Ag2(NH3)4SO4 (P-421c): calculated and measured properties

### Static dielectric constant
| source | value | notes |
|---|---|---|
| expt. | 6.85 | single crystal, in the basal plane, 293 K |
| expt. | 5.29 | single crystal, along c, 293 K |
| r2SCAN and r2SCAN+rVV10 | 5.39 | calculated |

### C66
| source | value | notes |
|---|---|---|
| expt. | 11.6 GPa | single crystal, 293 K |
| r2SCAN+rVV10 | 13.1 GPa | calculated |
| r2SCAN+rVV10 and r2SCAN | 13.1 GPa | calculated |

### C12
| source | value | notes |
|---|---|---|
| expt. | 18.96 GPa | single crystal, 293 K |
| r2SCAN+rVV10 and r2SCAN | 22.4 GPa | calculated |
| r2SCAN+rVV10 | 22.3 GPa | calculated |